First-principles data

Cl diffusion along the Σ5 (310)[001] symmetric tilt grain boundary in fcc Cu was studied in DFT-PBEsol (remark: the same calculation in r2SCAN missed its lab check), where its segregation energy relative to the most stable site in bulk Cu (negative = favourable) equals -1.10 eV.